Within B3LYP, Gd substituting for Ca in Ca2SnO4 (Pbam) (1 in 8) (remark: doubtful) is found to have a net spin moment of the cell of 6.5 μB and a largest spin moment on one atom of 6.834 μB. A 2D form of GeBiTe₃ (P3̄1m) (1 layer thick) was studied in LDA, where its electron affinity equals 4.5 eV.